Calculated properties

| Compound | Symmetry | System | Method | Remark | Result |
|---|---|---|---|---|---|
| MgRu₂Ge₂ | No. 139 | - | DFT (LDA) | - | density of states within about 0.2 eV of the Fermi level 0.245 states/eV per atom |
| PdNiSn₄ | No. 123 | at 6 GPa | HSEsol | - | density of states within about 0.2 eV of the Fermi level 0.289 states/eV per atom |
| LaCo2B2 | I4/mmm | -2% biaxial strain in the (001) plane | hybrid DFT (HSE06) | - | density of states within about 0.2 eV of the Fermi level 0.314 states/eV per atom; energy relative to the unstrained cell 11.90 meV/atom; mean in-plane stress, positive in tension -7.428 GPa |
| ScPd₂Sb | No. 139 | - | WC | - | density of states within about 0.2 eV of the Fermi level 0.226 states/eV per atom; mean Fermi velocity 3.508 10⁵ m/s |
| Ca₂Ga₃Ge | No. 8 | - | r²SCAN+D3(BJ) | - | density of states within about 0.2 eV of the Fermi level 0.336 states/eV per atom |
| Ba₅In | No. 123 | (100)-plane biaxial strain: -2.4% | rev-vdW-DF2 | - | density of states within about 0.2 eV of the Fermi level 1.499 states/eV per atom |
| TaCuAl₄ | No. 123 | - | MGGAC | - | density of states within about 0.2 eV of the Fermi level 0.450 states/eV per atom |
| TaAlCo₄ | No. 216 | - | r²SCAN+rVV10 | - | density of states within about 0.2 eV of the Fermi level 1.173 states/eV per atom |
| HfCu₃S₄ | No. 215 | - | DFT-PBEsol | doubtful: the average over energy may be far from the value at the Fermi level itself, and can even change the other way | density of states within about 0.2 eV of the Fermi level 0.955 states/eV per atom |
| Si₇C | No. 38 | - | DFT (LDA) | - | density of states within about 0.2 eV of the Fermi level 0.091 states/eV per atom |
| alpha-TiPt | - | (001)-plane biaxial strain: +1% | r²SCAN+SOC | - | density of states within about 0.2 eV of the Fermi level 0.863 states/eV per atom; mean Fermi velocity 3.463 10⁵ m/s; energy relative to the unstrained cell 3.912 meV/atom; mean in-plane stress, positive in tension 3.844 GPa |
| MgPt₂In | No. 123 | - | DFT (r2SCAN) | - | density of states within about 0.2 eV of the Fermi level 0.233 states/eV per atom; mean Fermi velocity 10.75 10⁵ m/s; Drude plasma energy (mean over directions) 7.197 eV; Drude plasma energy (in the basal plane) 6.018 eV; Drude plasma energy (along c) 9.107 eV; resistivity times mean free path, ρλ (mean over directions) 12.03 10⁻¹⁶ Ω m² |